Calculated properties

According to LDA, ZnMgO2 in P4/mmm, tetragonal has a volume of 9.2 Å³/atom.